First-principles data

[DFT-HSE06] BaTeS3 (space group Pnma): calculated smallest direct gap = 3.004 eV
[DFT-r2SCAN] MnOF₂ (space group P2₁/c), (010) facet, 12.3 Å slab: mean distance to the nearest neighbour = 1.790 Å, distance between the film's outermost nuclei = 11.21 Å, shortest distance between two atoms = 1.271 Å
[HSE12s] Sr₃LaTa₂Fe₂O₁₂ (space group P1), F on the O site (site 3 of 12), 4.17% F doping: net spin moment of the cell = 17 μB, largest spin moment on one atom = 4.310 μB
[TASK] RbO₂ (space group C2/c), (010) facet, 6.8 Å slab: calculated band gap = 0.00 eV
[PET-MAD-S 1.6 (machine-learned potential)] α-UB₂C: volume = 10.8 Å³/atom
[AM05] TiMn₂Sb (space group Fm-3m), neutral vacant Sb site, 32-atom supercell, referenced to the pure elements (remark: doubtful: it includes the strain energy of another functional's geometry): formation energy = 3.19 eV
[r2SCAN+rVV10] RbPdF₆ (space group R-3m), (11-20) facet, 7.7 Å slab: work function = 9.09 eV
[HSEsol] Y₃TiO₆ (space group R3): volume = 13.0 Å³/atom
[PBEsol+D3(BJ)] wurtzite-derived Mg₂SbN₃, (110) facet, 15.4 Å slab (remark: doubtful: it includes the strain energy of another functional's geometry): surface energy = 2.12 J/m2
[DFT-r2SCAN] Ti₃Co₂Cu (space group P-3m1), (10-10) facet, 10.9 Å slab (remark: doubtful): surface energy = 2.45 J/m2
[DFT-r2SCAN] SrMoW5S8 (space group P1) (remark: doubtful: the cells may differ in a second way, such as a distortion that only some of them made, so their differences needn't come from the stated change): volume = 19.4 Å³/atom
[DFT (LDA)] BaAl₂O₄ (space group P6₃22), P on the O site (5-fold site), 1 of 24 replaced: net spin moment of the cell = 1 μB, largest spin moment on one atom = 0.745 μB
[r2SCAN+D3(BJ)] Ta6GeSe11 (space group P-62m), close pair: density of states within about 0.4 eV of the Fermi level = 0.606 states/eV per atom, interaction energy of the pair (negative for attraction) = -0.508 eV
[BEEF-vdW] YRhPt (space group Imma), neutral Rh-on-Pt antisite, supercell of 36 atoms: density of states within about 0.4 eV of the Fermi level = 0.752 states/eV per atom
[DFT-PBEsol] Mn₃B₂ (space group P4/mbm), (101) facet, 6.4 Å slab: surface energy = 3.52 J/m2
[DFT (LDA)] chalcopyrite CdGeP₂ (space group I-42d), As on the Ge site, 1 of 8 replaced (remark: doubtful: it includes the strain energy of another functional's geometry): substitution energy = 1.42 eV
[DFT (LDA)] TiMo₂Ge₆ (space group C222), Si on the Ge site (next to 5 Ge, 2 Mo and 3 Ti), 1 of 24 replaced: density of states within about 0.4 eV of the Fermi level = 0.400 states/eV per atom
[DFT-PBEsol] ordered Sr₄.₅Ca₀.₅Si₃ (space group C2/m): density of states within about 0.4 eV of the Fermi level = 0.552 states/eV per atom
[TASK] In2Ga3AlP6 (space group Pm), Pb substituting for Ga (site 2 of 3), 1 in 6 (remark: doubtful): net spin moment of the cell = 0.251 μB, largest spin moment on one atom = 0.038 μB
[r2SCAN+SOC] Hf₂TiAl₃ (space group P6₃/mmc), (10-10) facet, 4.6 Å slab: work function = 3.95 eV
[OFR2] TaMo₃W₂Al₂ (space group I4mm): volume = 15.7 Å³/atom
[SCAN+rVV10] Mo₃IrPtAl₃ (space group R3), neutral Ir-on-Pt antisite, supercell of 32 atoms: density of states within about 0.4 eV of the Fermi level = 0.761 states/eV per atom
[r2SCAN+SOC] La₂SbSe (space group R-3m), (11-20) facet, 8.9 Å slab (remark: doubtful: it includes the strain energy of another functional's geometry): surface energy = 0.97 J/m2
[WC] Y₂MnPt₃Si₄ (space group P-4m2), neutral vacant Pt site (4-fold site), supercell of 30 atoms: density of states within about 0.4 eV of the Fermi level = 0.496 states/eV per atom, spin polarisation near the Fermi level = -6.57 %, net spin moment of the cell = 7.994 μB, largest spin moment on one atom = 2.694 μB